DFT results

GGA-PBEsol gives Ag diffusion along the coincidence interface of Rh(111) with Al-terminated α-Al2O3(0001) (lattices matched 3:1 by surface cells, in-plane rotation 30°, Al2O3 lattice strained to fit by -2.2% and -2.2%) (remark: the same calculation in r2SCAN missed its lab check; an idealized interface; the cell's two interfaces act on each other across the thin layer) an activation energy for diffusion along [-101] (including any defect formation energy) of 2.25 eV, an activation energy for diffusion along [1-21] (including any defect formation energy) of 2.25 eV, an activation energy in the easiest direction minus the bulk value of -1.57 eV and a Qgb,min − Q_bulk + E_seg of -1.94 eV.
r²SCAN gives an O vacancy near the interface of orthorhombic Hf0.5Zr0.5O2(100) on amorphous Al2O3 (2.1 Å into the orthorhombic Hf0.5Zr0.5O2 from interface 1, total charge +1, reaction: H in the O vacancy → the vacancy + H on a nearby anion) (remark: one path at one site in one model; the end is hardly a minimum; only H's modes are counted; not checked against measurements) a ZPE correction to Ea,fwd with ordinary hydrogen (protium) of 0.054 eV, a ZPE correction to the forward barrier (D) of 0.038 eV, a ZPE correction to the reverse activation energy (H) of -0.005 eV, a ΔE_ZPE,rev (D) of -0.004 eV, a ZPE correction to ΔE_rxn with ordinary hydrogen (protium) of 0.059 eV and a zero-point energy contribution to ΔE of reaction, with deuterium of 0.042 eV.
HSE06 on r²SCAN geometries predicts that Nb on Si's site at the Si core of the 30° Shockley partial in carborundum (#216) (Burgers vector 1/6⟨112⟩, line along ⟨110⟩, glide plane (111), core structure: glide set, with its core atoms paired along the line, one defect per 12.3 Å of line) (remark: not checked against measurements) has a ground-state charge of the core-segregated defect with EF at the middle of the band gap of 1 e, a lowest-formation-energy charge state in the bulk crystal, EF at midgap of 1 e and a core-site defect level (+1/0) above bulk Ev of 1.78 eV.
HSE06 ΔSCF on r²SCAN+rVV10 geometries gives a C atom (bonded to H, O and 2 C) of intact adsorbed GaMe2(OiPr) on α-cristobalite SiO2(101) with 4.9 single silanols per nm² (coverage 0.61 per nm²) (remark: its lab check passed, but had no case like this) a C 1s core-level binding energy (CLBE, from the surface's pre-adsorption vacuum level, aligned to one measured peak) of 291.89 eV.